## AsBr4Sb3Te4 [#8]
PET-MAD-S 1.6+D3(BJ) (machine-learned potential) results
B0: 17 GPa

## Ru4Al3Sn [Pmmm]
DFT-PBEsol results
B0: 216 GPa

## AsBa2PZn [#46]
DFT-PBEsol results
B0: 43 GPa

## Cd3MgSe6Zn2 [#156]
DFT-PBEsol results
B0: 54 GPa